At the r2SCAN+rVV10 level, Y₃PTe₂ (C2/m, no. 12) shows a plasma frequency of 3.43 eV, a vF,rms of 5.41 ×10⁵ m/s, a λ × ρ0 of 23.4 ×10⁻¹⁶ Ω m², a min. plasma freq. of 2.56 eV, a highest plasma frequency ωp in any direction of 3.84 eV and a ρ0λ along the best axis of 18.8 ×10⁻¹⁶ Ω m². At the r²SCAN level, TiFe6P4 (P-6m2) shows a plasma frequency of 0.96 eV, a vF,rms of 1.49 ×10⁵ m/s, a λ × ρ0 of 85.2 ×10⁻¹⁶ Ω m², a min. plasma freq. of 0.94 eV, a highest plasma frequency ωp in any direction of 1.00 eV and a ρ0λ along the best axis of 77.1 ×10⁻¹⁶ Ω m². According to r²SCAN, CaTaRh2 (P4/mmm) has a plasma frequency of 4.13 eV, a vF,rms of 4.21 ×10⁵ m/s, a λ × ρ0 of 13.3 ×10⁻¹⁶ Ω m², a min. plasma freq. of 3.90 eV, a highest plasma frequency ωp in any direction of 4.24 eV and a ρ0λ along the best axis of 12.9 ×10⁻¹⁶ Ω m². At the r²SCAN level, Y₃Ca₅S₈ (R3̄m, no. 166) shows a plasma frequency of 4.07 eV, a vF,rms of 6.87 ×10⁵ m/s, a λ × ρ0 of 21.5 ×10⁻¹⁶ Ω m², a min. plasma freq. of 3.69 eV, a highest plasma frequency ωp in any direction of 4.24 eV and a ρ0λ along the best axis of 20.4 ×10⁻¹⁶ Ω m². According to r²SCAN, TlCu4Se3 (P4/mmm) has a plasma frequency of 2.38 eV, a vF,rms of 3.42 ×10⁵ m/s, a λ × ρ0 of 31.8 ×10⁻¹⁶ Ω m², a min. plasma freq. of 1.20 eV, a highest plasma frequency ωp in any direction of 2.79 eV and a ρ0λ along the best axis of 23.2 ×10⁻¹⁶ Ω m². According to r²SCAN, Zn₃AuPd₆ (P2₁/m, no. 11) has a plasma frequency of 4.86 eV, a vF,rms of 6.89 ×10⁵ m/s, a λ × ρ0 of 15.2 ×10⁻¹⁶ Ω m², a min. plasma freq. of 4.38 eV, a highest plasma frequency ωp in any direction of 5.36 eV and a ρ0λ along the best axis of 13.2 ×10⁻¹⁶ Ω m². At the r²SCAN level, Ga₆RuY₂ (P3̄m1, no. 164) shows a plasma frequency of 3.54 eV, a vF,rms of 3.73 ×10⁵ m/s, a λ × ρ0 of 16.3 ×10⁻¹⁶ Ω m², a min. plasma freq. of 3.31 eV, a highest plasma frequency ωp in any direction of 3.96 eV and a ρ0λ along the best axis of 12.2 ×10⁻¹⁶ Ω m². According to r²SCAN, La4Ni3Rh (Pmm2) has a plasma frequency of 3.90 eV, a vF,rms of 4.40 ×10⁵ m/s, a λ × ρ0 of 15.0 ×10⁻¹⁶ Ω m², a min. plasma freq. of 2.72 eV, a highest plasma frequency ωp in any direction of 4.42 eV and a ρ0λ along the best axis of 11.8 ×10⁻¹⁶ Ω m². At the r²SCAN level, AuZnO₂ (R3̄m, no. 166) shows a plasma frequency of 4.86 eV, a vF,rms of 4.09 ×10⁵ m/s, a λ × ρ0 of 9.17 ×10⁻¹⁶ Ω m², a min. plasma freq. of 4.02 eV, a highest plasma frequency ωp in any direction of 5.23 eV and a ρ0λ along the best axis of 8.77 ×10⁻¹⁶ Ω m². At the r2SCAN+rVV10 level, Sr2AgSi (R3m) shows a plasma frequency of 2.58 eV, a vF,rms of 4.66 ×10⁵ m/s, a λ × ρ0 of 36.5 ×10⁻¹⁶ Ω m², a min. plasma freq. of 1.96 eV, a highest plasma frequency ωp in any direction of 2.84 eV and a ρ0λ along the best axis of 31.1 ×10⁻¹⁶ Ω m². At the r2SCAN+rVV10 level, TaBa₄P₄ (P4₂/nmc, no. 137) shows a plasma frequency of 0.62 eV, a vF,rms of 1.52 ×10⁵ m/s, a λ × ρ0 of 210 ×10⁻¹⁶ Ω m², a min. plasma freq. of 0.61 eV, a highest plasma frequency ωp in any direction of 0.65 eV and a ρ0λ along the best axis of 200 ×10⁻¹⁶ Ω m². At the r²SCAN level, Mg₄Y (I4/m, no. 87) shows a plasma frequency of 3.95 eV, a vF,rms of 5.13 ×10⁵ m/s, a λ × ρ0 of 17.9 ×10⁻¹⁶ Ω m², a min. plasma freq. of 3.74 eV, a highest plasma frequency ωp in any direction of 4.34 eV and a ρ0λ along the best axis of 16.0 ×10⁻¹⁶ Ω m². At the r2SCAN+rVV10 level, GaBa₂ (I4/mmm, no. 139) shows a plasma frequency of 3.53 eV, a vF,rms of 5.63 ×10⁵ m/s, a λ × ρ0 of 22.6 ×10⁻¹⁶ Ω m², a min. plasma freq. of 2.32 eV, a highest plasma frequency ωp in any direction of 4.01 eV and a ρ0λ along the best axis of 17.6 ×10⁻¹⁶ Ω m². At the r²SCAN level, Zn₉Au₂Zr₃ (Immm, no. 71) shows a plasma frequency of 3.28 eV, a vF,rms of 4.06 ×10⁵ m/s, a λ × ρ0 of 20.5 ×10⁻¹⁶ Ω m², a min. plasma freq. of 2.79 eV, a highest plasma frequency ωp in any direction of 3.87 eV and a ρ0λ along the best axis of 15.8 ×10⁻¹⁶ Ω m². According to r²SCAN, Al₂Zn₁₅Sc₂ (R3̄m, no. 166) has a plasma frequency of 4.08 eV, a vF,rms of 6.85 ×10⁵ m/s, a λ × ρ0 of 21.4 ×10⁻¹⁶ Ω m², a min. plasma freq. of 3.84 eV, a highest plasma frequency ωp in any direction of 4.52 eV and a ρ0λ along the best axis of 18.4 ×10⁻¹⁶ Ω m². At the r2SCAN+rVV10 level, Tl5TaSe6 (C2/m) shows a plasma frequency of 1.97 eV, a vF,rms of 3.98 ×10⁵ m/s, a λ × ρ0 of 53.9 ×10⁻¹⁶ Ω m², a min. plasma freq. of 1.68 eV, a highest plasma frequency ωp in any direction of 2.35 eV and a ρ0λ along the best axis of 39.0 ×10⁻¹⁶ Ω m².